formula & space group & functional & N(EF) [per eV per atom] \\
\hline
Co3Al2Si & P4/mmm & DFT (r2SCAN) & 0.34 \\
IrCu2Al4 & Cmmm & DFT (r2SCAN) & 0.23 \\
EuZn2Sb2 & P-3m1 & r²SCAN+rVV10 & 0.12 \\
Sm3Ga & Pm-3m & DFT (r2SCAN) & 1.14 \\